amorphous multicomponent oxide with In, Ga and Zn cations in a mole ratio of 1:3:6, Ga atom (neighbours O at 1.87, 1.89, 1.95 and 2.00 Å; nearest metal Ga at 2.68 Å; 3.56 Å from the defect) at an O vacancy holding one H (charge 0; as H on metal; the missing O was bonded to 1 Ga and 3 Zn; nearest metals Zn at 1.5 Å, Ga at 2.0 Å, Zn at 2.5 Å, Ga at 3.1 Å and Zn at 3.1 Å) by HSE06 on r2SCAN geometries (remark: not checked against measurements; a learned potential made the glass; this method's Ga and In couplings were 30 to 70% too small in two measured radicals; the isotropic part lacks core polarization; this form is never the stable one in HSE06) -> Ga-69 isotropic HFCC 355 MHz, smallest-magnitude principal component of the ⁶⁹Ga HFC tensor 322 MHz, ⁶⁹Ga hyperfine principal value (intermediate in magnitude) 324 MHz, principal ⁶⁹Ga HFCC (largest in magnitude) 420 MHz
amorphous In-Ga mixed oxide with a molar In-to-Ga ratio of 1:5, Ga atom (neighbours O at 1.81, 1.84, 1.85 and 1.87 Å; nearest metal Ga at 3.01 Å; 4.33 Å from the defect) at an O vacancy with one H 2.8 Å away (charge 0; as H on metal; the missing O was bonded to 1 In and 2 Ga; the metals nearest to the vacant site are Ga at 2.1 Å, In at 2.2 Å, Ga at 2.6 Å, In at 2.8 Å and Ga at 3.2 Å) by LAK on r2SCAN geometries (remark: not checked against measurements; a learned potential made the glass; the isotropic part lacks core polarization; this form is never the stable one in HSE06) -> Ga-69 isotropic HFCC 56.3 MHz, smallest-magnitude principal component of the ⁶⁹Ga HFC tensor 53.9 MHz, ⁶⁹Ga hyperfine principal value (intermediate in magnitude) 54.3 MHz, principal ⁶⁹Ga HFCC (largest in magnitude) 60.6 MHz
amorphous Ga-Zn mixed oxide with a molar Ga-to-Zn ratio of 5:1, Ga atom (neighbours O at 1.82, 1.83, 1.88 and 1.96 Å; nearest metal Zn at 2.86 Å; 4.6 Å from the defect) at an O vacancy (charge +1; the missing O was bonded to 3 Ga; nearest metals Ga at 1.5 Å, Ga at 1.7 Å, Ga at 3.0 Å, Ga at 3.2 Å and Ga at 3.6 Å) by DFT-r2SCAN (remark: not checked against measurements; a learned potential made the glass; this method's Ga and In couplings were 30 to 70% too small in two measured radicals; the isotropic part lacks core polarization; this form is never the stable one in HSE06) -> Ga-69 isotropic HFCC 31.8 MHz, smallest-magnitude principal component of the ⁶⁹Ga HFC tensor 28.3 MHz, ⁶⁹Ga hyperfine principal value (intermediate in magnitude) 29.2 MHz, principal ⁶⁹Ga HFCC (largest in magnitude) 37.9 MHz
amorphous In-Ga mixed oxide with a molar In-to-Ga ratio of 2:1, Ga atom (neighbours O at 1.83, 1.84 and 1.88 Å; H at 1.60 Å; nearest metal Ga at 3.10 Å; 1.6 Å from the defect) at an O vacancy holding one H (charge 0; as H on metal; the missing O was bonded to 2 In and 2 Ga; nearest metals Ga at 1.9 Å, Ga at 2.1 Å, In at 2.2 Å, In at 2.6 Å and Ga at 3.4 Å) by LAK on r2SCAN geometries (remark: not checked against measurements; a learned potential made the glass; the structure isn't a minimum in HSE06; it may ionize in a larger cell; the isotropic part lacks core polarization; this form is never the stable one in HSE06) -> Ga-69 isotropic HFCC 358 MHz, smallest-magnitude principal component of the ⁶⁹Ga HFC tensor 342 MHz, ⁶⁹Ga hyperfine principal value (intermediate in magnitude) 342 MHz, principal ⁶⁹Ga HFCC (largest in magnitude) 388 MHz
amorphous InGaZnO4 of low density (4.75 g/cm³), Ga atom (neighbours O at 1.82, 1.82, 1.88 and 1.89 Å; nearest metal Ga at 2.93 Å; 3.99 Å from the defect) at an O vacancy holding one H (charge 0; as H on metal; the missing O was bonded to 1 In, 1 Ga and 1 Zn; nearest metals In at 2.1 Å, Zn at 2.1 Å, Ga at 3.0 Å, Ga at 3.5 Å and Zn at 3.7 Å) by HSE06 on r2SCAN geometries (remark: not checked against measurements; a learned potential made the glass; this method's Ga and In couplings were 30 to 70% too small in two measured radicals; the isotropic part lacks core polarization; this form is never the stable one in HSE06) -> Ga-69 isotropic HFCC 25.5 MHz, smallest-magnitude principal component of the ⁶⁹Ga HFC tensor 24.0 MHz, ⁶⁹Ga hyperfine principal value (intermediate in magnitude) 24.3 MHz, principal ⁶⁹Ga HFCC (largest in magnitude) 28.1 MHz
amorphous multicomponent oxide with In, Ga and Zn cations in a mole ratio of 5:1:6, Ga atom (neighbours O at 1.85, 1.87 and 1.90 Å; nearest metal Zn at 2.78 Å; 1.83 Å from the defect) with the most spin in its sphere at an O vacancy holding one H (charge 0; as H on metal; the missing O was bonded to 1 In, 1 Ga and 1 Zn; nearest metals Zn at 1.7 Å, Ga at 1.8 Å, In at 2.3 Å, Zn at 3.4 Å and Zn at 3.5 Å) by DFT-r2SCAN (remark: not checked against measurements; a learned potential made the glass; it may ionize in a larger cell; this method's Ga and In couplings were 30 to 70% too small in two measured radicals; the isotropic part lacks core polarization; this form is never the stable one in HSE06) -> Ga-69 isotropic HFCC 1730 MHz, smallest-magnitude principal component of the ⁶⁹Ga HFC tensor 1661 MHz, ⁶⁹Ga hyperfine principal value (intermediate in magnitude) 1664 MHz, principal ⁶⁹Ga HFCC (largest in magnitude) 1863 MHz
amorphous Ga-Zn mixed oxide with a molar Ga-to-Zn ratio of 1:5, Ga atom (neighbours O at 1.80, 1.83 and 1.89 Å; H at 1.58 Å; nearest metal Zn at 2.82 Å; 1.58 Å from the defect) at an O vacancy holding one H (charge 0; as H on metal; the missing O was bonded to 2 Ga and 1 Zn; nearest metals Ga at 1.8 Å, Ga at 1.8 Å, Zn at 1.9 Å, Zn at 3.3 Å and Zn at 3.4 Å) by LAK on r2SCAN geometries (remark: not checked against measurements; a learned potential made the glass; it may ionize in a larger cell; the isotropic part lacks core polarization; this form is never the stable one in HSE06) -> Ga-69 isotropic HFCC 5.0 MHz, smallest-magnitude principal component of the ⁶⁹Ga HFC tensor -2.1 MHz, ⁶⁹Ga hyperfine principal value (intermediate in magnitude) -3.5 MHz, principal ⁶⁹Ga HFCC (largest in magnitude) 20.6 MHz
amorphous multicomponent oxide with In, Ga and Zn cations in a mole ratio of 1:2:1, Ga atom (neighbours O at 1.84, 1.92 and 1.93 Å; nearest metal Ga at 2.85 Å; 3.09 Å from the defect) with the most spin in its sphere at an O vacancy holding one H (charge 0; as H on metal; the missing O was bonded to 1 In and 2 Ga; nearest metals Ga at 1.8 Å, Ga at 2.3 Å, Ga at 3.1 Å, In at 3.4 Å and Ga at 3.5 Å) by HSE06 on r2SCAN geometries (remark: not checked against measurements; a learned potential made the glass; this method's Ga and In couplings were 30 to 70% too small in two measured radicals; the isotropic part lacks core polarization; this form is never the stable one in HSE06) -> Ga-69 isotropic HFCC 4143 MHz, smallest-magnitude principal component of the ⁶⁹Ga HFC tensor 4061 MHz, ⁶⁹Ga hyperfine principal value (intermediate in magnitude) 4061 MHz, principal ⁶⁹Ga HFCC (largest in magnitude) 4308 MHz
amorphous In-Ga mixed oxide with a molar In-to-Ga ratio of 1:2, Ga atom (neighbours O at 1.85, 1.93, 1.97 and 1.98 Å; nearest metal Ga at 2.68 Å; 2.09 Å from the defect) at an O vacancy holding one H (charge 0; as H on metal; the missing O was bonded to 4 Ga; nearest metals Ga at 1.7 Å, Ga at 2.0 Å, Ga at 2.1 Å, Ga at 2.1 Å and Ga at 3.3 Å) by HSE06 on r2SCAN geometries (remark: not checked against measurements; a learned potential made the glass; this method's Ga and In couplings were 30 to 70% too small in two measured radicals; the isotropic part lacks core polarization; this form is never the stable one in HSE06) -> Ga-69 isotropic HFCC 807 MHz, smallest-magnitude principal component of the ⁶⁹Ga HFC tensor 760 MHz, ⁶⁹Ga hyperfine principal value (intermediate in magnitude) 763 MHz, principal ⁶⁹Ga HFCC (largest in magnitude) 897 MHz
amorphous In-Ga-Zn oxide (In:Ga:Zn = 3:1:2), Ga atom (neighbours O at 1.86, 1.88, 1.94 and 2.30 Å; nearest metal Ga at 2.97 Å; 1.69 Å from the defect) with the most spin in its sphere at an O vacancy with one H 2.7 Å away (charge 0; as H on metal; the missing O was bonded to 1 In, 1 Ga and 2 Zn; the metals nearest to the vacant site are Ga at 1.7 Å, In at 2.0 Å, Zn at 2.8 Å, Zn at 3.0 Å and Zn at 3.0 Å) by LAK on r2SCAN geometries (remark: not checked against measurements; a learned potential made the glass; it may ionize in a larger cell; the isotropic part lacks core polarization; this form is never the stable one in HSE06) -> Ga-69 isotropic HFCC 1883 MHz, smallest-magnitude principal component of the ⁶⁹Ga HFC tensor 1813 MHz, ⁶⁹Ga hyperfine principal value (intermediate in magnitude) 1815 MHz, principal ⁶⁹Ga HFCC (largest in magnitude) 2022 MHz
amorphous Ga-Zn oxide (Ga:Zn = 2:1), Ga atom (neighbours O at 1.84, 1.86 and 1.87 Å; H at 1.60 Å; nearest metal Zn at 3.06 Å; 1.6 Å from the defect) at an O vacancy holding one H (charge 0; as H on metal; the missing O was bonded to 2 Ga and 1 Zn; nearest metals Ga at 1.8 Å, Ga at 2.0 Å, Zn at 2.4 Å, Ga at 3.6 Å and Ga at 3.6 Å) by HSE06 on r2SCAN geometries (remark: not checked against measurements; a learned potential made the glass; it may ionize in a larger cell; this method's Ga and In couplings were 30 to 70% too small in two measured radicals; the isotropic part lacks core polarization; this form is never the stable one in HSE06) -> Ga-69 isotropic HFCC 696 MHz, smallest-magnitude principal component of the ⁶⁹Ga HFC tensor 675 MHz, ⁶⁹Ga hyperfine principal value (intermediate in magnitude) 675 MHz, principal ⁶⁹Ga HFCC (largest in magnitude) 737 MHz
amorphous multicomponent oxide with In, Ga and Zn cations in a mole ratio of 1:1:4, metal with the most spin at an O vacancy holding one H (charge 0; with one electron trapped on metals) by LAK on r2SCAN geometries (remark: not checked against measurements; a learned potential made the glass; the isotropic part lacks core polarization; such forms are almost never the stable ones; some sites may ionize in a larger cell; some sites have a separate and much higher structure than the next lower charge's) -> isotropic ⁶⁹Ga hyperfine coupling, highest of 5 sites where that is Ga 2938 MHz, 1σ scatter of the gallium-69 isotropic hyperfine interaction over 5 sites where that metal is Ga 655 MHz